First-principles data

| Compound | System | Method | Remark | E_th (thermochemical, 0 K) [eV] |
|---|---|---|---|---|
| the gas-phase ion-pair formation e⁻ + Mo(CNMe) → Mo⁺ + CNMe⁻ (as loosely held pieces) + e⁻ | CNMe: methyl isocyanide | PBE0-D3(BJ)//ωB97X-D3(BJ) | not checked against measurements; a ground state's spin is unsure | 8.31 |
| gas-phase dissociative electron attachment e⁻ + TiCpCl2 → TiCpCl + Cl⁻ | - | r²SCAN-D4//ωB97X-D3(BJ) | not checked against measurements | 1.02 |